Computed values

formula & symmetry & case & measured & theory & remark & result \\
\hline
Sc$_4$Sb$_2$BiP & P-3m1 & - & - & GGA-PBEsol & - & frequency of the lowest Γ-point optical mode (negative values denote imaginary frequencies) 75.03 1/cm \\
Y$_6$CSb$_2$S$_3$ & C2/m & - & - & MACE-MPA-0 (machine-learned potential) & - & frequency of the lowest Γ-point optical mode (negative values denote imaginary frequencies) 47.08 1/cm \\
Mn2CuC & R-3m & - & - & PET-OMat-S (machine-learned potential) & - & frequency of the lowest Γ-point optical mode (negative values denote imaginary frequencies) 105.5 1/cm \\
Au$_3$BiO$_6$ & Cmmm & - & - & SevenNet-l3i5 (machine-learned potential) & - & frequency of the lowest Γ-point optical mode (negative values denote imaginary frequencies) -328.2 1/cm \\
SrSc$_2$HfO$_6$ & P4/mmm & - & - & MACE-MPA-0+D3(BJ) (machine-learned potential) & - & frequency of the lowest Γ-point optical mode (negative values denote imaginary frequencies) -259.0 1/cm \\
Cu$_2$CdS$_4$ & I4$_1$/a & - & - & SevenNet-l3i5 (machine-learned potential) & doubtful: it relaxed to a cell whose proportions differ from the given one's by over 8% & frequency of the lowest Γ-point optical mode (negative values denote imaginary frequencies) -79.38 1/cm \\
Ca4ZnPb2 & R-3m & - & - & GGA-PBEsol & - & frequency of the lowest Γ-point optical mode (negative values denote imaginary frequencies) 52.02 1/cm \\
CoCu$_3$Al & I4mm & - & - & SevenNet-l3i5 (machine-learned potential) & doubtful: it relaxed to a cell whose proportions differ from the given one's by over 8% & frequency of the lowest Γ-point optical mode (negative values denote imaginary frequencies) 126.2 1/cm \\
high quartz (silica) & - & - & refractive index = 1.54 (high (β) quartz, at 589 nm, mean index, high-temperature form), size of the birefringence = 0.007 (β-quartz (high temperature), high-temperature phase); SiO2 (α-quartz, P3121): electronic permittivity = 2.4 & GGA-PBEsol & - & frequency of the lowest Γ-point optical mode (negative values denote imaginary frequencies) -65.14 1/cm; average electronic part of the relative permittivity 2.370; n$_{avg}$ (long-wavelength limit, mean over directions) 1.540; refractive index difference n$_e$ − n$_o$ 0.006 \\
C7H10O5 & P1 & at 2 GPa & - & r²SCAN+D3(BJ) & - & frequency of the lowest Γ-point optical mode (negative values denote imaginary frequencies) 88.79 1/cm \\
Fe$_2$Ir$_4$GaAl & P4/mmm & - & - & GGA-PBEsol & - & frequency of the lowest Γ-point optical mode (negative values denote imaginary frequencies) 88.04 1/cm \\
Cd$_5$HgS$_5$Se & Cm & - & - & PET-OMat-S+D3(BJ) (machine-learned potential) & - & frequency of the lowest Γ-point optical mode (negative values denote imaginary frequencies) 24.95 1/cm \\